First-principles data

W(110)/corundum-structured Al2O3(01−12) / r2SCAN+rVV10 / film–substrate separation: 1.98 Å
RuB2/β-Ga2O3(010) contact / r2SCAN with HSE06 band edges (remark: this method failed its lab check) / Ec − EF at the interface: 0.31 eV / EF − Ev at the interface: 3.88 eV
ZrH/ZnO(000-1) contact / r2SCAN with HSE06 band edges (remark: this method failed its lab check) / Ec − EF at the interface: 0.44 eV / EF − Ev at the interface: 2.06 eV
AlAs0.8125Sb0.1875/Al0.5Ga0.5As interface, coherently strained to (001)-oriented In0.4375Al0.5625P / HSE06 + SOC / conduction band offset Ec(second layer) − Ec(first layer): 0.315 eV / valence band offset Ev(first layer) − Ev(second layer): 0.106 eV / computed band gap of the first layer: 1.530 eV / computed band gap of the second layer: 1.951 eV